At the transition-state theory on r²SCAN+rVV10 level, the etch step (*Si)2CCl2 + HCl(g) → (*Si)CHCl2 + *SiCl (HCl breaking the C-Si back bond; once the site has reacted with 1 Cl2; C in place of the reacting Si atom) on silicon (100) surface in the 2×1 reconstruction with one chlorine atom at each end of every dimer (supercell cross-section 1.18 nm²) (remark: this method missed its lab check on barriers; a lower path may exist; includes the strain of a crowded layer) shows a log10(r/s⁻¹) for barrier crossing per vacant site from the gas at 1 Torr and 25 °C of -30.6, a log10(r/s⁻¹) for barrier crossing per vacant site from the gas at 1 Torr and 250 °C of -16.2, a log10(r/s⁻¹) for barrier crossing per vacant site from the gas at 1 Torr and 600 °C of -8.4, a common logarithm of the rate coefficient in s⁻¹ for crossing the barrier from the adsorbed state at 25 °C of -25.1 and a common logarithm of the rate coefficient in s⁻¹ for crossing the barrier from the adsorbed state at 250 °C of -9.8.
At the transition-state theory on rev-vdW-DF2//r²SCAN+rVV10 level, the reaction O-Ru(C5H5)(CO)2* + H2O → O-Ru(OH)(CO)2* + CpH (co-reactant's ligand exchange; following O-H* + RuCpEt(CO)2 → O-Ru(C5H5)(CO)2* + C2H6; the grafted Ru is bonded to one O of the surface) on α-cristobalite SiO$_2$(101) with single silanols (one OH per surface Si) at 4.9 per nm² (periodic surface cell, 1.63 nm²) (remark: r2SCAN+rVV10 missed its lab check on barriers; the products lie above the transition state) shows a log10(rate/s⁻¹) per free site from the gas at 1 Torr, 100 °C of -10.5, a log10(rate/s⁻¹) per free site from the gas at 1 Torr, 200 °C of -7.9, a log10(rate/s⁻¹) per free site from the gas at 1 Torr, 300 °C of -6.1, a log10(rate/s⁻¹) per free site from the gas at 1 Torr, 400 °C of -4.9, a log10 of the rate coefficient in s⁻¹ for crossing the barrier out of the adsorbed state at 100 °C of -6.8 and a log10 of the rate coefficient in s⁻¹ for crossing the barrier out of the adsorbed state at 200 °C of -2.6.
At the transition-state theory on ωB97M-V//r²SCAN+rVV10 level, the reaction SiHCl3(g) + H* → SiHCl2* + HCl(g) (exchange with a surface group; the two bonds swap partners) at a surface Ge atom next to Si on Si(001) surface with a 2×1 surface unit cell and H termination (periodic surface cell, 2.36 nm²) (remark: not checked against measurements) shows a log10(rate/s⁻¹) per free site from the gas at 1 Torr, 400 °C of -10.3, a log10(rate/s⁻¹) per free site from the gas at 1 Torr, 600 °C of -7.4, a log10(rate/s⁻¹) per free site from the gas at 1 Torr, 800 °C of -5.5, a log10(rate/s⁻¹) per free site from the gas at 1 Torr, 1000 °C of -4.2, a log10 of the rate coefficient in s⁻¹ for crossing the barrier out of the adsorbed state at 400 °C of -1.6 and a log10 of the rate coefficient in s⁻¹ for crossing the barrier out of the adsorbed state at 600 °C of 1.7.